Task: estimate the HSE06 result for ordered Hf₀.₅Ti₀.₅Ge₂ (Amm2, No. 38) (biaxially strained by +2.4% in the (001) plane).
Answer: electronic density of states near the Fermi level (within about 0.2 eV) 0.252 states/eV per atom, energy relative to the unstrained structure 14.64 meV per atom and mean in-plane stress σ_∥ (positive = tensile) 5.589 GPa

Task: estimate the HSE06 result for Ag4 Al1 Zn2 (I4/mmm, No. 139).
Answer: electronic density of states near the Fermi level (within about 0.2 eV) 0.288 states/eV per atom

Task: estimate the r2SCAN result for CrAs2 (C2/m) (+4.5% uniaxial strain along [001]).
Answer: electronic density of states near the Fermi level (within about 0.2 eV) 0.274 states/eV per atom, energy relative to the unstrained structure 19.91 meV per atom and uniaxial stress (tension positive) 9.358 GPa

Q: What does PBEsol give for N3 Nb1 Ti1 Zr1 (P3m1, No. 156)?
A: The electronic density of states near the Fermi level (within about 0.2 eV) is 0.400 states/eV per atom, the VRH shear modulus G is 169.0 GPa, the modulus of elasticity (Hill average) is 426.1 GPa, the C11 is 500.4 GPa, the C12 is 160.8 GPa and the C13 is 219.4 GPa.

Q: What does PBEsol give for rock salt indium monoselenide?
A: The electronic density of states near the Fermi level (within about 0.2 eV) is 0.479 states/eV per atom and the Fermi-surface average of v_F is 8.871 10⁵ m/s.

Task: estimate the r2SCAN+rVV10 result for Nb5 Ni1 (Cmmm, No. 65) (at p = 15 GPa).
Answer: electronic density of states near the Fermi level (within about 0.2 eV) 0.864 states/eV per atom

Q: What does AM05 give for NbMo5PtAg (Pmm2)?
A: The electronic density of states near the Fermi level (within about 0.2 eV) is 1.089 states/eV per atom.

Task: estimate the PBEsol+SOC result for As1 Mn1 O1 Sc1 (P4/nmm, No. 129).
Answer: electronic density of states near the Fermi level (within about 0.2 eV) 0.490 states/eV per atom, largest on-site spin moment 1.952 Bohr magnetons and max. abs. orbital moment on a single atom 0.031 Bohr magnetons

Task: estimate the HSE06 result for La2PdZnAs2O2 (P-4m2) (+1.6% uniaxial strain along [100], other dimensions held).
Answer: electronic density of states near the Fermi level (within about 0.2 eV) 0.346 states/eV per atom, energy relative to the unstrained structure 2.274 meV per atom and uniaxial stress (tension positive) 2.363 GPa

Q: What does r2SCAN give for Cd1 Ga1 Sc1 (P6̄m2, No. 187) (cell parameters taken from ScAgGa)?
A: The electronic density of states near the Fermi level (within about 0.2 eV) is 0.591 states/eV per atom, the Fermi-surface average of v_F is 5.058 10⁵ m/s, the orientationally averaged unscreened plasma frequency is 4.923 eV, the free-carrier plasma energy in the ab plane is 4.582 eV, the bare c-axis plasma frequency ω_p,c is 5.543 eV and the bulk resistivity × MFP, directional mean is 11.95 10⁻¹⁶ Ω m².

Q: What does vdW-DF-cx give for Cu2 Ge1 S1 Te2 (Imm2, No. 44)?
A: The electronic density of states near the Fermi level (within about 0.2 eV) is 0.271 states/eV per atom.

Q: What does mTASK give for CSi3 (Cmcm)?
A: The electronic density of states near the Fermi level (within about 0.2 eV) is 0.052 states/eV per atom.